Calculated properties

We ran B3LYP-D4/C-PCM with 12 explicit outer waters on the aqueous species Mn(C6H4O2)2(H2O)²⁻ (trigonal bipyramidal, sextet, ligand bound by 4 phenolic O; ligand, in any protonation state: catecholate) and found that its average manganese–phenolic O bond length is 2.139 Å, its average Mn–O_w bond distance is 2.206 Å, its hydrogen-bond number N_HB (donor: solute, acceptor: outer waters) is 2 and its number of hydrogen bonds donated to the solute by outer-shell water molecules is 9.